| Compound | Space group | Case | Method | Result |
|---|---|---|---|---|
| baddeleyite-type HfO2 | - | complex formed by La incorporated on the Hf sublattice and Zr incorporated on the Hf sublattice (La_Hf–Zr_Hf), charge +1, spin 1, about C1 symmetry, nucleus: La with 7 O at 2.31 to 2.42 Å, part of the defect, 2.34 Å from the atom with the most spin | HSE | net spin on the atom (in its Voronoi cell) 0.038 electrons; net s spin on the atom (in its PAW sphere) 0.005 electrons; net p spin on the atom (in its PAW sphere) 0.026 electrons; net d spin on the atom (in its PAW sphere) 0.003 electrons; net f spin on the atom (in its PAW sphere) 0.005 electrons |
| 4H-SiC | P6_3mc, No. 186 | Os incorporated on the Si sublattice (Os_Si), 4H polytype, charge -1, spin 1/2, on the hexagonal site of Si, about Cs symmetry, nucleus: Si with 4 C at 1.88 to 1.90 Å, 3.09 Å from the atom with the most spin, mean of 2 alike | HSE | net spin on the atom (in its Voronoi cell) 0.011 electrons; net s spin on the atom (in its PAW sphere) 0.002 electrons; net p spin on the atom (in its PAW sphere) 0.003 electrons; net d spin on the atom (in its PAW sphere) 0.001 electrons |